Computed values

Rh3As2 (space group P-4m2) by DFT-r2SCAN → single-crystal elastic constant C11 235 GPa, single-crystal elastic constant C12 151 GPa, single-crystal elastic constant C13 164 GPa, single-crystal elastic constant C33 339 GPa, single-crystal elastic constant C44 65.8 GPa, single-crystal elastic constant C66 68.9 GPa
Pd4Pt5Zn2 (space group C2/m) by DFT-r2SCAN → single-crystal elastic constant C44 73.9 GPa, single-crystal elastic constant C55 50.4 GPa, single-crystal elastic constant C66 48.2 GPa, single-crystal elastic constant C15 14.5 GPa, single-crystal elastic constant C25 9.7 GPa, single-crystal elastic constant C35 -24.8 GPa
Nb3GeN (space group Cmcm) by DFT-r2SCAN → single-crystal elastic constant C11 333 GPa, single-crystal elastic constant C12 155 GPa, single-crystal elastic constant C13 176 GPa, single-crystal elastic constant C22 308 GPa, single-crystal elastic constant C23 164 GPa, single-crystal elastic constant C33 422 GPa
W3MnIr4 (space group I4/mmm) by DFT-r2SCAN → single-crystal elastic constant C11 466 GPa, single-crystal elastic constant C12 253 GPa, single-crystal elastic constant C13 223 GPa, single-crystal elastic constant C33 545 GPa, single-crystal elastic constant C44 201 GPa, single-crystal elastic constant C66 252 GPa
KV6O11 (space group P2_1) by r2SCAN+U → single-crystal elastic constant C44 94.8 GPa, single-crystal elastic constant C55 31.3 GPa, single-crystal elastic constant C66 84.6 GPa, single-crystal elastic constant C15 -6.4 GPa, single-crystal elastic constant C25 -2.7 GPa, single-crystal elastic constant C35 7.6 GPa
C7H7Ag2BrO8S (space group P-1) by r2SCAN+rVV10 → single-crystal elastic constant C45 2.1 GPa, single-crystal elastic constant C46 5.3 GPa, single-crystal elastic constant C56 -0.2 GPa
SrAg4Ga (space group Cmmm) by DFT-r2SCAN → single-crystal elastic constant C11 102 GPa, single-crystal elastic constant C12 41.9 GPa, single-crystal elastic constant C13 54.0 GPa, single-crystal elastic constant C22 105 GPa, single-crystal elastic constant C23 57.2 GPa, single-crystal elastic constant C33 127 GPa
La2CuSn4 (space group Amm2) by DFT-r2SCAN → single-crystal elastic constant C44 41.3 GPa, single-crystal elastic constant C55 46.3 GPa, single-crystal elastic constant C66 47.1 GPa
C14H14MnN10 (space group P-1) by r2SCAN+rVV10 → single-crystal elastic constant C45 -1.6 GPa, single-crystal elastic constant C46 1.2 GPa, single-crystal elastic constant C56 -1.5 GPa
Na2SrCl4 (space group Cmcm) by r2SCAN+rVV10 → single-crystal elastic constant C44 12.6 GPa, single-crystal elastic constant C55 15.9 GPa, single-crystal elastic constant C66 19.6 GPa
CaV2O5 (space group Pmmn) by r2SCAN+U → single-crystal elastic constant C44 39.8 GPa, single-crystal elastic constant C55 47.1 GPa, single-crystal elastic constant C66 90.2 GPa
Hf6Ni7Ga16 (space group Fm-3m) by DFT-r2SCAN → single-crystal elastic constant C11 227 GPa, single-crystal elastic constant C12 102 GPa, single-crystal elastic constant C44 81.1 GPa
AgGe2AsS6 (space group C2/c) by DFT-r2SCAN → single-crystal elastic constant C44 16.0 GPa, single-crystal elastic constant C55 26.1 GPa, single-crystal elastic constant C66 5.6 GPa, single-crystal elastic constant C15 7.4 GPa, single-crystal elastic constant C25 2.5 GPa, single-crystal elastic constant C35 0.3 GPa
Ti3RuSe6 (space group R-3) by DFT-r2SCAN → single-crystal elastic constant C15 -3.3 GPa
YIn(BO3)2 (space group R-3) by DFT-r2SCAN → single-crystal elastic constant C15 -12.3 GPa
La3SnTe2 (space group C2/c) by r2SCAN+rVV10 → single-crystal elastic constant C46 22.1 GPa
Pd3InP (space group P1) by DFT-r2SCAN → single-crystal elastic constant C45 0.6 GPa, single-crystal elastic constant C46 3.7 GPa, single-crystal elastic constant C56 -1.6 GPa
K2ZrGe2O7 (space group C2/c) by DFT-r2SCAN → single-crystal elastic constant C11 178 GPa, single-crystal elastic constant C12 52.9 GPa, single-crystal elastic constant C13 33.4 GPa, single-crystal elastic constant C22 146 GPa, single-crystal elastic constant C23 13.8 GPa, single-crystal elastic constant C33 108 GPa
Ba4SrCa3 (space group Pmn2_1) by DFT-r2SCAN → single-crystal elastic constant C11 24.8 GPa, single-crystal elastic constant C12 2.7 GPa, single-crystal elastic constant C13 2.8 GPa, single-crystal elastic constant C22 21.5 GPa, single-crystal elastic constant C23 10.7 GPa, single-crystal elastic constant C33 22.9 GPa
Ni5Rh4Ir (space group C2/m) by DFT-r2SCAN → single-crystal elastic constant C46 5.3 GPa
YAg7F12 (space group P-1) by DFT-r2SCAN → single-crystal elastic constant C11 38.5 GPa, single-crystal elastic constant C12 31.0 GPa, single-crystal elastic constant C13 21.2 GPa, single-crystal elastic constant C22 82.2 GPa, single-crystal elastic constant C23 27.4 GPa, single-crystal elastic constant C33 29.1 GPa
Mg3PtN (space group Pm-3m) by DFT-r2SCAN → single-crystal elastic constant C11 188 GPa, single-crystal elastic constant C12 65.9 GPa, single-crystal elastic constant C44 64.1 GPa
V5Fe4P4 (space group I4/m) by DFT-r2SCAN → single-crystal elastic constant C16 -7.9 GPa
Ga5Sn (space group Cmmm) by DFT-r2SCAN → single-crystal elastic constant C44 20.9 GPa, single-crystal elastic constant C55 2.6 GPa, single-crystal elastic constant C66 -0.4 GPa
C12H14BrCuN2 (space group P-1) by r2SCAN+rVV10 → single-crystal elastic constant C44 8.8 GPa, single-crystal elastic constant C55 7.9 GPa, single-crystal elastic constant C66 4.4 GPa, single-crystal elastic constant C14 -4.2 GPa, single-crystal elastic constant C15 -1.3 GPa, single-crystal elastic constant C16 1.9 GPa
Sc3GaO (space group P6_3/mmc) by DFT-r2SCAN → single-crystal elastic constant C11 196 GPa, single-crystal elastic constant C12 44.0 GPa, single-crystal elastic constant C13 38.0 GPa, single-crystal elastic constant C33 199 GPa, single-crystal elastic constant C44 42.3 GPa
Ca2(Se2O5)(SeO3) (space group P-1) by DFT-r2SCAN → single-crystal elastic constant C24 5.7 GPa, single-crystal elastic constant C25 -3.5 GPa, single-crystal elastic constant C26 5.8 GPa, single-crystal elastic constant C34 4.7 GPa, single-crystal elastic constant C35 1.2 GPa, single-crystal elastic constant C36 3.0 GPa
Ca(SCN)2 (space group C2/c) by DFT-r2SCAN → single-crystal elastic constant C11 39.3 GPa, single-crystal elastic constant C12 29.2 GPa, single-crystal elastic constant C13 20.5 GPa, single-crystal elastic constant C22 61.6 GPa, single-crystal elastic constant C23 25.6 GPa, single-crystal elastic constant C33 64.4 GPa
SrPdIn5 (space group P4/mmm) by DFT-r2SCAN → single-crystal elastic constant C11 98.4 GPa, single-crystal elastic constant C12 28.4 GPa, single-crystal elastic constant C13 33.3 GPa, single-crystal elastic constant C33 86.8 GPa, single-crystal elastic constant C44 24.0 GPa, single-crystal elastic constant C66 27.9 GPa
MnNiSi (space group Pnma) by DFT-r2SCAN → single-crystal elastic constant C44 113 GPa, single-crystal elastic constant C55 89.7 GPa, single-crystal elastic constant C66 122 GPa
ZrIn2Al (space group I4/mmm) by DFT-r2SCAN → single-crystal elastic constant C11 162 GPa, single-crystal elastic constant C12 82.9 GPa, single-crystal elastic constant C13 45.1 GPa, single-crystal elastic constant C33 168 GPa, single-crystal elastic constant C44 68.4 GPa, single-crystal elastic constant C66 95.5 GPa
CaSc3Se4 (space group Cmmm) by DFT-r2SCAN → single-crystal elastic constant C11 133 GPa, single-crystal elastic constant C12 24.1 GPa, single-crystal elastic constant C13 74.6 GPa, single-crystal elastic constant C22 184 GPa, single-crystal elastic constant C23 23.4 GPa, single-crystal elastic constant C33 133 GPa